compound & theory & remark & result \\
\hline
cubic SrS(100)/rhombohedral RbSmS$_{2}$(0001) & r²SCAN+rVV10 with HSE06 band edges & 4f levels left out & valence offset (film less substrate) -2.61 eV; conduction offset (film less substrate) -2.28 eV \\
Fm-3m LiBr(100) on P63/m Si3N4(10-10) & r²SCAN+rVV10 & - & work of separation 1.21 J/m²; shortest distance across 1.87 Å; interface dipole -1.56 eV \\
monoclinic Ta$_{2}$Se$_{3}$(10-1)/cubic BaO(100) & r²SCAN+rVV10 & - & shortest distance across 3.28 Å; interface dipole 1.26 eV \\
a-Al$_{0.6}$Si$_{0.4}$O$_{1.7}$/GaN heterojunction & r²SCAN with hybrid band edges & a learned potential made the glass & hole barrier 1.61 eV \\
tetragonal Hf$_{3}$Ge$_{2}$(110) contact to zinc-blende BN(110) & r²SCAN+rVV10 with HSE06 band edges & this method failed a lab check: a barrier's change between two metals on one substrate & electron barrier 3.25 eV; hole barrier 2.54 eV \\
cubic LaS(100)/hexagonal WB$_{2}$(0001), coincidence cell 2 & r²SCAN+rVV10 & - & work of separation 2.48 J/m²; shortest distance across 2.68 Å; contact potential -4.38 eV \\
cubic Rb$_{2}$Te(111)/tetragonal AgGaSe$_{2}$(103) & r²SCAN+rVV10 with HSE06 band edges & - & valence offset (film less substrate) 0.723 eV; conduction offset (film less substrate) 1.85 eV \\
hexagonal AuSn(10-11) contact to tetragonal SnO$_{2}$(100), coincidence cell 2 & r²SCAN+rVV10 with HSE06 band edges & this method failed a lab check: a barrier's change between two metals on one substrate & electron barrier -0.368 eV; hole barrier 3.22 eV \\
Mo/InGaAs$_{2}$(001) interface & r²SCAN with HSE06 band edges & this method failed a lab check: a barrier's change between two contacts on one III–V crystal; this method failed a lab check: a barrier's change between two nitrides or other such compounds on Si or Ge & electron barrier 0.0304 eV; hole barrier 0.489 eV \\
P63/mmc Zr2N2S(0001) on Pnma SrGd2O4(100) & r²SCAN+rVV10 & - & work of separation 1.02 J/m²; shortest distance across 2.04 Å; interface dipole 2.27 eV \\
Fm-3m Cu(110) on P-3m1 MgCl2(0001) & r²SCAN+rVV10 & this method failed a lab check: work of separation & work of separation 0.289 J/m² \\
Fm-3m Ir(110) on P63mc AlN(11-20) & r²SCAN+rVV10 & - & shortest distance across 2.07 Å; interface dipole 0.808 eV \\